First-principles data

Formula; System; Method; Remark; Result
non-crystalline Al₂O₃ with 7.2 surface OH groups per square nanometer; reaction OH* + MeSO3H → O3SMe* + H2O (MeSO3H = methanesulfonic acid), slab cell with a surface area of 1.11 nm²; HSE06-D3(BJ)//r2SCAN+rVV10; "not checked against measurements; one patch of a glass that a learned potential made; the slab has a lower form"; "reaction energy (from the separated reactants to the adsorbed products) -1.78 eV; reaction energy (from the separated reactants to the separated products) -0.49 eV; desorption energy of the gaseous product 1.29 eV"
elementary step *RhCl(PF₃)₂ + *SiH₃ → *Rh(PF₃)₂ + *SiH₃Cl on the Si-terminated RhSi(011) surface (MnP structure, b < a < c); -; RPBE//rev-vdW-DF2; this method puts whole depositions too far uphill; reaction energy (each species adsorbed separately) 0.67 eV
surface reaction O₂_ads → 2 O_ads at the Ni/Si-terminated (111) surface of NiSi; -; rev-vdW-DF2; not checked against measurements; reaction energy (each species adsorbed separately) -4.27 eV
the reaction N2H4* + Br* → NH2NH* + HBr* on Mo(110) precovered with 5.3 Br per nm²; 1.12 nm² cell; r2SCAN+rVV10//rev-vdW-DF2; "not checked against measurements; the layer rearranges into a higher form than its reference, and a lower one may exist"; reaction energy (each species adsorbed separately) 1.17 eV
reaction Ru(EtCp)(dmpd)* → Ru(cyclo[C(CHCH3)CHCHCHCH])(dmpd)* + H* on Ru(0001); dmpd: 2,4-dimethylpentadienyl; r2SCAN+rVV10//rev-vdW-DF2; "this method puts whole depositions too far uphill; an adsorbed state has a lower form, perhaps behind a barrier"; reaction energy (each species adsorbed separately) -3.01 eV
reaction Sc(cyclo[C(CH2)CHCHCHCH])(MeCp)2* → Sc(MeCp)2* + cyclo[C(CH2)CHCHCHCH]* on Al/Sc-terminated Al3Sc(111); -; RPBE//rev-vdW-DF2; "this method puts whole depositions too far uphill; a bond is so stretched that an adsorbate may be little more than its pieces"; reaction energy (each species adsorbed separately) -0.54 eV
CH₃CH(ads) → CH₂CH(ads) + H(ads) on the Rh(211) surface; -; RPBE//rev-vdW-DF2; not checked against measurements; reaction energy (each species adsorbed separately) -0.09 eV
ZrO₂(1̄11) in the monoclinic phase, hydroxylated with 4.5 bridge-site OH per nm²; etch step *Zr + *OH + HCl(g) → *Zr-Cl + H2O(g) (HCl turning OH into H2O), A = 1.33 nm² per surface cell; r2SCAN+rVV10; not checked against measurements; "reaction energy (from the separated reactants to the separated products) -0.50 eV; reaction energy (from the separated reactants to the separated products, at the best site found) -0.64 eV; reaction energy (from the separated reactants to the adsorbed products, before desorption) -1.77 eV; desorption energy of the gaseous product 1.27 eV"
CH₃N(CH₃)CH₂C(CH₃)(O)O(ads) → CH₃N(CH₃)CH₂C(CH₃)O(ads) + O(ads) on the Cu(111) surface; -; optB88-vdW//rev-vdW-DF2; not checked against measurements; reaction energy (each species adsorbed separately) 0.42 eV
loss of one H atom from adsorbed SiH₃Cl to the Co/Si-terminated CoSi(100) surface, leaving SiH₂Cl* and H*; -; RPBE//rev-vdW-DF2; not checked against measurements; reaction energy (each species adsorbed separately) -0.08 eV
clean Si(001)-(2×1) under +3.0% biaxial strain; reaction 2 Sb (top layer) → Sb2(g) + a dimer vacancy (desorption of a group V dimer) at the two atoms of one dimer (bare Sb and bare Sb), lateral cell area of 2.51 nm²; r2SCAN+rVV10; not checked against measurements; reaction energy (to the separated products) 5.93 eV
OH- and NH-terminated β-Si₃N₄(0001) (6.0 OH/nm², 6.0 NH/nm²); reaction O-H* + HfCp(NMe2)3 → O-Hf(NMe2)3* + CpH (HfCp(NMe2)3 = (cyclopentadienyl)tris(dimethylamido)hafnium), slab cell with a surface area of 1.50 nm²; optB88-vdW//r2SCAN+rVV10; "not checked against measurements; the gaseous product is hardly bound there; the slab has a lower form"; reaction energy (from the separated reactants to the adsorbed products) -0.45 eV
Cu2O(100) with 5.6 bridging OH per nm² (a model of copper's native oxide), carrying the product of O-H* + RuO4 → O-RuO3(OH)*; reaction RuO3(OH)* + H2 → RuHO3* + H2O, slab cell with a surface area of 1.43 nm²; HSE06-D3(BJ)//r2SCAN+rVV10; "not checked against measurements; the precursor's own reaction is doubtful"; reaction energy (from the separated reactants to the separated products) 0.00 eV
CH₂CH₂OH(ads) → CH₂CHOH(ads) + H(ads) on the Co(0001) surface; -; optB88-vdW//rev-vdW-DF2; not checked against measurements; reaction energy (each species adsorbed separately) -0.28 eV
the reaction CH2CHCHC* → CHCHCHC* + H* on Al/Ir-terminated IrAl(110); -; rev-vdW-DF2; not checked against measurements; reaction energy (each species adsorbed separately) -0.02 eV
dimerized Si(100)-(2×1) surface saturated with one H atom per dimer atom; reaction Ge2H6 → GeH2(GeH3)* + H* (opening one of the surface's Si-Si bonds), slab cell with a surface area of 1.18 nm²; rev-vdW-DF2//r2SCAN+rVV10; not checked against measurements; reaction energy (from the separated reactants to the adsorbed products) -0.50 eV